First-principles data

## ScAl (Pm$\bar{3}$m, cubic), titanium diffusion by exchange with a vacancy, substitutional on the Sc site, paired with a Sc vacancy, chemical potentials limited by the elemental phases or spontaneous vacancy formation, competing compounds neglected
optB86b-vdW on r2SCAN geometries results
remark: the same calculation in r2SCAN missed its lab check; the whole cell distorts, so it may depend on the cell's size; diffusion in real samples may be far faster
Q with thermal equilibrium vacancies (Sc-rich limit): 2.71 eV
Q with thermal equilibrium vacancies (Al-rich limit): 1.75 eV

## α-quartz SiO$_2$ (P3$_2$21, trigonal), zirconium–zirconium complex (Zr$_{\mathrm{Si}}$–Zr$_{\mathrm{Si}}$), charge -1, spin 1/2, about C1 symmetry, nucleus: O with 1 Si at 1.58 Å and 1 Zr at 1.97 Å, 3.69 Å from the atom with the most spin
HSE06 results
remark: a lower, rearranged state exists
oxygen-17 hyperfine interaction tensor eigenvalue closest to zero: -15.5 MHz
intermediate-magnitude principal value of the ¹⁷O hyperfine tensor: -16.6 MHz
principal component of A(¹⁷O) with the largest absolute value: -26.2 MHz
core contribution to the ¹⁷O Fermi contact term: 1.97 MHz

## [Al(C$_2$H$_4$NO$_2$)$_2$(H$_2$O)$_2$]⁺(aq) + C$_2$H$_4$NO$_2$⁻(aq) ⇌ [Al(C$_2$H$_4$NO$_2$)$_3$](aq) + 2 H$_2$O, ligand, in any protonation state: glycinate
LC-ωPBE-D3(BJ)/SMD//B3LYP-D4 with no outer waters results
remark: the same calculation in ωB97M-V/SMD missed its lab check; the method's mean absolute error on like measurements is 10.4 log units
log stability constant (log₁₀ K) at 25 °C: 16.8

## hexagonal La$_2$O$_3$ (P$\bar{3}$m1, trigonal), fluorine–germanium complex (F$_{\mathrm{O}}$–Ge$_{\mathrm{La}}$), charge -1, spin 1/2, on the O site with 4 La at a mean 2.39 Å, about C1 symmetry, nucleus: La with 7 O at 2.34 to 3.10 Å, 3.72 Å from the atom with the most spin
PBEsol on HSE06 geometries results
remark: this charge is never the stable one
integrated spin magnetization in the atom's Voronoi volume: 0.040 electrons

## W substituted for Co at the Σ3 (112)[1$\bar{1}$0] STGB in cubic fluorite-type CoSi$_2$, one segregated atom for every 1.04 nm² of boundary
PBEsol results
remark: not checked against measurements
segregation energy from its most stable form, off the lattice sites beside an empty Co site, in bulk CoSi2 (negative if bound) (most stable site): -1.08 eV

## Ru(0001), with a quarter layer of O in hcp hollows (2×2), C atom (in C8H20N2Si; bonded to 2 H, N and C; C-N 1.47 Å, C-C 1.52 Å; one of 2 alike) of reacted SiH2(NEt2)2 (split into C8H20N2Si (on O and Ru) and 2 × H (on Ru)), coverage 0.57 per nm²
r2SCAN on r2SCAN+rVV10 geometries results
remark: other products may be lower
ground-state Bader charge of C: 0.37 e
atoms-in-molecules (AIM) charge on C with the core vacancy present and its charge counted: -0.74 e
Bader electrons gained by the adsorbate upon core-hole creation (overestimates the charge transfer): 0.36

## amorphous GaZnO_x (Ga/Zn = 1/1), Ga atom (bonded to 5 O at 1.81 to 2.15 Å), sample 8, generated by quenching, no defect introduced
HSE06 on r2SCAN geometries results
remark: such values missed their lab check; a learned potential made the glass
⁷¹Ga NMR quadrupolar coupling parameter C_Q: 17.4 MHz

## Si–Ge bond oxidation in Si(GeH$_3$)$_3$-GeH$_3$ (SiGe cluster model) by aqueous H$_2$SO$_5$, 3 additional explicit water molecules, 1 M preassociated etchant, single-step oxidation
r2SCAN-D4/SMD//B3LYP-D4 results
remark: this method missed its lab check; the change with temperature is unreliable; ωB97M-V's barriers for Ge and SiGe are far above those from measured etch rates
log10 of the reaction rate per bond in 1/s from the Eyring equation at 80 °C with the preassociated etchant complex at 1 M: -1.3
log10 of the reaction rate per bond in 1/s from the Eyring equation at 130 °C with the preassociated etchant complex at 1 M: -0.6

## Mo (Im$\bar{3}$m, cubic), iodine interstitial, 1 bar I2 atmosphere, in the absence of compound formation
r2SCAN results
remark: not checked against measurements; the small cell strains the interstitial, raising its energy
log₁₀ solubility of I (I/host atomic ratio) at 100 °C: -153.4
log₁₀ solubility of I (I/host atomic ratio) at 400 °C: -87.0
log₁₀ solubility of I (I/host atomic ratio) at 800 °C: -56.1

## (111) surface of germanium with every outermost atom terminated by a single hydrogen atom, etch step (*Ge)GeH3 + HCl(g) → *GeH + GeH3Cl(g) (HCl breaking the last Ge-Ge back bond), simulation cell of 1.25 nm²
transition-state theory on HSE06-D3(BJ)//r2SCAN+rVV10 with a ωB97M-V cluster correction results
remark: r2SCAN+rVV10 missed its lab check on barriers
log10 of the reaction rate per free site in s⁻¹ from the gas phase at 1 Torr and 25 °C: -24.0
log10 of the reaction rate per free site in s⁻¹ from the gas phase at 1 Torr and 250 °C: -12.7
log10 of the reaction rate per free site in s⁻¹ from the gas phase at 1 Torr and 600 °C: -6.6
common logarithm of the rate coefficient in s⁻¹ for crossing the barrier from the adsorbed state at 25 °C: -18.4
common logarithm of the rate coefficient in s⁻¹ for crossing the barrier from the adsorbed state at 250 °C: -6.4

## WSi$_2$ (I4/mmm, tetragonal), Si excess of 0.2 at.%
r2SCAN + transition-state theory with r2SCAN vibrations results
remark: this method missed its lab check on diffusion in compounds; a lower path may exist; may not be converged with the cell's size
E$_a$ of W net-transport diffusivity (not tracer) at 300 °C, ⊥ c: 5.45 eV
log10[D_W (cm² s⁻¹)] for net mass transport, not tracer diffusion, at 100 °C, ⊥ c: -77.0
log10[D_W (cm² s⁻¹)] for net mass transport, not tracer diffusion, at 300 °C, ⊥ c: -51.3
log10[D_W (cm² s⁻¹)] for net mass transport, not tracer diffusion, at 400 °C, ⊥ c: -44.2
D$_0$,⟂c(W), net-transport diffusion coefficient, not tracer: 0.0005 cm²/s
V$_a$ of basal-plane D_W (net-transport diffusivity, not tracer): -0.24 atomic volumes

## amorphous Al$_2$O$_3$ on an amorphous InGaZnO$_4$ substrate, Zn atom (bonded to 3 O at 1.85 to 1.99 Å; 3.9 Å from the defect's centre; 0.4 Å into the amorphous InGaZnO4 from the interface) at N on O's site with added H (charge +6; 3.7 Å into the amorphous InGaZnO4 from the interface) in a stack
r2SCAN ΔSCF on HSE06 geometries results
remark: atoms' shifts narrowly missed their lab check; one small model of the interface; includes a wider rearrangement of the stack; an unsure alignment; atoms move off their sites
Zn 2p chemical shift relative to the same atom in the absence of the defect: 2.28 eV

## rutile TiO2 (P42/mnm), Co on Ti's site, net spin 2 μB at charge +1 and 1 μB at charge 0
HISS results
remark: one charge is never the lowest (negative U); the same atoms are lower as another defect; depends on the cell's size
ΔQ (+1/0): 4.11 amu^½ Å
peak atomic displacement for the +1/0 charge-state pair: 0.23 angstrom

## sapphire (Al$_2$O$_3$), silicon–yttrium complex (Si$_{\mathrm{Al}}$–Y$_{\mathrm{Al}}$), charge state -1
r2SCAN results
remark: such values missed their lab check, which had only other elements
initial-state Al 2p BE shift vs. the perfect crystal (avg. of 2 atoms, 2.9 Å from defect center): -0.51 eV
initial-state Al 2p BE shift vs. the perfect crystal (avg. of 3 atoms, 3.1 Å from defect center): -0.84 eV

## amorphous InGaO_x (In/Ga = 3/1), O atom (neighbours Ga at 1.85 Å (which has 4 O), In at 2.10 Å (6 O), In at 2.24 Å (6 O)), defect-free quenched configuration #5, spectral broadening 1 eV, measured ZnO peak used as the energy calibration standard
r2SCAN with a full core hole results
remark: such values missed their lab check; a learned potential made the glass
O K-edge onset energy (σ = 0.25 Mb): 531.80 eV
intensity-weighted mean energy of the O K-edge absorption (528–548 eV): 538.04 eV
energy position of peak 1 of 4 in the O K-edge X-ray absorption near-edge structure: 533.6 eV
E$_{peak}$ (O K-edge XAS, 2nd of 4 peaks): 536.4 eV
energy of the 3rd of 4 peaks in the O K-edge XAS spectrum: 540.7 eV
X-ray absorption peak energy E$_p$ (O K edge, 4th of 4 peaks): 545.0 eV

## amorphous InGaZnO$_4$ quenched at 270 K/ps, In atom (bonded to 6 O; 3.38 Å from the defect) at interstitial H (charge +1; as a hydroxyl; nearest metals Ga at 2.4 Å, Zn at 2.5 Å, Ga at 3.2 Å, Ga at 3.3 Å and In at 3.4 Å)
HSE06 on r2SCAN geometries results
remark: such values missed their lab check, which had only other elements; a learned potential made the glass; the sign means little, as η is near 1
¹¹⁵In quadrupole coupling C_Q (eQV_zz/h): 173 MHz

## amorphous GaZnO_x (Ga/Zn = 1/2), Zn atom (bonded to 5 O; 2.42 Å from the defect) at an O vacancy holding one H (charge -1; as H on metal; the missing O was bonded to 1 Ga and 3 Zn; nearest metals Zn at 1.7 Å, Ga at 1.9 Å, Zn at 1.9 Å, Zn at 2.0 Å and Zn at 3.5 Å)
r2SCAN results
remark: not checked against measurements; a learned potential made the glass; it may ionize in a larger cell; metals trap two of the electrons, and in HSE06 such forms are almost never as stable as charge +1; without the cell's charged background, about 0.2 eV higher per unit of positive charge; with the core hole its sign may differ
initial-state zinc 1s core-electron binding energy minus its mean value in the film without defects: -0.16 eV
ΔE$_B$(Zn 1s, initial state) with respect to the same site in the defect-free cell: -0.19 eV

## HfHCpCl adsorbed on Hf/N-terminated HfN(100)
rev-vdW-DF2 results
maximum C-C bond length within the adsorbate: 1.45 angstrom
intra-adsorbate Hf–Cl bond length: 2.49 angstrom
intra-adsorbate Hf–H bond length: 1.94 angstrom

## monoclinic HfO$_2$, indium–lithium complex (In$_{\mathrm{Hf}}$–Li$_{\mathrm{i}}$), charge +1, spin 1/2, about C1 symmetry, nucleus: O with 2 Hf at 2.06 to 2.13 Å, 1 Li at 2.13 Å and 1 In at 2.15 Å, 4.95 Å from the atom with the most spin
HSE06 results
isotropic hyperfine interaction with the oxygen-17 nucleus: -4.46 MHz
¹⁷O dipolar hyperfine coupling T (A∥ = a$_{iso}$ + 2T): -4.21 MHz
integrated spin magnetization in the atom's Voronoi volume: 0.023 electrons
s contribution to the site's PAW-sphere spin magnetisation: 0.001 electrons
atomic p spin population ρ$_p$ (PAW sphere): 0.021 electrons

## zircon-type ZrSiO$_4$, yttrium substituting for zirconium, charge 0, spin 1/2, about C1 symmetry, nucleus: Si with 4 O at 1.60 to 1.66 Å, 1.66 Å from the atom with the most spin
DD-PBE0 on HSE06 geometries results
remark: the defect's images may have set the spin's place
integrated spin magnetization in the atom's Voronoi volume: -0.008 electrons

## HfZrO4 (Pc), N on O's site next to Y on Hf's site, polar orthorhombic phase, Hf and Zr in alternate (001) planes, charge 0, at a 3-fold site of O, C1 symmetry, atom: the defect's N, with 1 O, 2 Zr, 1 Y and 1 Hf as neighbours
r2SCAN results
on-site force constant along the stiffest axis (all other atoms fixed): 25.3 eV/Å²
second-largest eigenvalue of the single-atom Hessian (all other atoms frozen): 13.2 eV/Å²
on-site IFC (softest axis, other atoms fixed): 8.97 eV/Å²

## clean rutile SnO$_2$ (110) surface, ordered monolayer of the carboxylic acid C12H24O2 (R-COOH → RCOO* + H*, R = undecyl, H* on a surface anion)
optB88-vdW on rev-vdW-DF2 geometries results
remark: not checked against measurements; sensitive to the slab's thickness; a small difference, which magnifies errors; at one density or more, not every molecule is bonded to the surface; at one density or more, protons moved, so the layer isn't quite the equation's product
energy change per molecule added on taking the packing density from 3.11 to 4.66 per nm² (negative if energy is released): -2.2 eV

## amorphous SiO$_2$ (OH/Si = 1/6, modeled as Si$_{36}$O$_{75}$H$_6$), one NO molecule, at the migration bottleneck of one glass model, centred 2.35 Å from the nearest atom before gas insertion, tightest contact 2.58 Å from guest N to host O
transition-state theory on r2SCAN+rVV10 results
remark: not checked against measurements; the glass is a bond-switching model; the search can miss sites where the gas takes an electron or reacts; uncertain by an order of magnitude or more; a real film may be far more permeable
log10 P at 25 °C for that cell (dilute-gas permeability P in mol/(m·s·Pa)): -17.1
log10 P at 200 °C for that cell (dilute-gas permeability P in mol/(m·s·Pa)): -16.4
log10 P at 400 °C for that cell (dilute-gas permeability P in mol/(m·s·Pa)): -16.0

## TiO$_2$ in the rutile structure with Ti partially replaced by Zn and Ta (2 and 4, respectively, in 12 formula units), lowest arrangement found, stress-free, space group Cmmm, the ideal rutile cell's axes a ≤ b, single domain at 0 K and fixed strain
PBEsol results
remark: the same calculation in r2SCAN+rVV10 missed its lab check; undoped rutile TiO2 comes out much too soft
ε$_r$ along b between E = −1 and +1 MV/cm: 143
induced polarization ΔP along b at E = 1 MV/cm: 12.53 μC/cm2
stored energy density at 1 MV/cm along the b axis: 5.51 J/cm³

## reaction Al(CH3)2Cl* → Al(CH3)Cl* + CH3* on Al/Sc-terminated Al3Sc(111) precovered with 2.5 (MeCp) per nm², in-plane cell area 2.03 nm²
rev-vdW-DF2 results
remark: the surface itself rearranges; the layer rearranges into a higher form than its reference, and a lower one may exist; may include a further rebuilding of the surface
Al–C distance in the transition state, breaking bond: 2.40 angstrom
modulus of the imaginary harmonic frequency of the transition structure on a rigid slab: 182 cm^-1
net Bader charge on the adsorbate in the activated complex: -1.08 e
ΔZPE‡ (forward): -0.03 eV

## Mg_6 supported on CH$_3$-passivated Si(111), every top-layer Si atom capped by a single CH$_3$, lowest-energy structure found, unreacted with the surface
PBEsol results
remark: the same calculation in r2SCAN+rVV10 missed its lab check; a larger cell may hold a lower, longer shape; the heaped form may be barely stable, or a saddle
E$_b$/n relative to isolated adatoms (positive = attractive): 0.47 eV
detachment energy of one atom to an isolated adatom: 0.58 eV
energy per atom relative to the bulk metal: 1.19 eV
binding energy per atom relative to free atoms (positive = bound): 0.52 eV
fragmentation energy into adsorbed clusters of 4 and 2 atoms: 0.91 eV
fragmentation energy into adsorbed clusters of 3 and 3 atoms: 1.35 eV

## non-crystalline In–Ga–Zn oxide with [In]:[Ga]:[Zn] = 2:3:1, O atom (bonded to 3 Ga at 1.85 to 1.96 Å), sample 3, generated by quenching, no defect introduced
HSE06 on r2SCAN geometries results
remark: such values missed their lab check; a learned potential made the glass
¹⁷O quadrupole coupling C_Q (eQV_zz/h): 6.71 MHz

## a-Sc$_2$O$_3$, reaction Sc-O + HF → Sc-F + H-O of one molecule with one Sc-O bond, attack at the Sc of one ScO5 unit, on a typical 2.04 Å bond whose leaving O is shared by 4 Sc at 88°, 89° and 134° to it
r2SCAN on r2SCAN+rVV10 geometries results
remark: the same calculation in r2SCAN+rVV10 missed its lab check on reaction energies; a learned potential made the glass; other bonds change too; the search is unsure in glasses with a metal; the molecule falls apart with no barrier; the attacked bond doesn't fully break
reaction energy relative to the gas-phase molecule and the pristine glass (negative = exothermic): -0.63 eV

## a bilayer of α-In2Se3-type Ga2Te3 (fourfold side up) on α-In2Se3-type Ga2Te3 (fourfold side down) in AbBcA CaBbC stacking, sites lettered from the bottom, anions in capitals
optB86b-vdW results
remark: not checked against measurements; rough, as the gap is nearly or fully closed; a layer's own planes slip at some shifts, so it may keep its form only by symmetry; a layer's own planes begin to slip between the stable stackings; sensitive to the choice of valence shells
ΔE vs. AbBcA BcAaB stacking: 24.19 meV per unit cell

## interstitial N near the interface of HfO2/SiO2 on Si(001) (model 2), 0.3 Å into the amorphous SiO2 from interface 3, the second interface of SiO2 with HfO2, bonded to 1 Hf + 1 O + 1 Si at charge 0, bonded to 1 O + 2 Si at charge -1, Fermi level at the VBM of Si, against N2 molecules
HISS results
remark: one site in one model; not checked against measurements
ΔE$_f$, charge state 0: 3.39 eV

## BAs (F$\bar{4}$3m, cubic), carbon on the arsenic sublattice at the As-core 30° Shockley partial dislocation, Burgers vector 1/6⟨112⟩, line along ⟨110⟩, glide plane (111), core structure: glide set, with its core atoms paired along the line, one defect per 13.5 Å of line
r2SCAN results
remark: this method missed its lab check in Si; includes the potential of a charged line, which depends on the cell
dislocation binding energy for a Fermi level 0.11 eV above the valence band maximum, positive if attractive: 0.85 eV
dislocation binding energy for a Fermi level 0.7 eV above the valence band maximum, positive if attractive: 0.85 eV

## diffusion of the interstitial N along the (211) twin boundary in C11b MoSi2
PBEsol results
remark: not checked against measurements
energy barrier to migration along [1$\bar{2}$0]: 0.90 eV
energy barrier to migration along [21$\bar{5}$]: 0.90 eV
lowest-direction migration energy relative to bulk: -0.04 eV
migration barrier in the easiest direction minus the bulk's, plus the segregation energy: -1.96 eV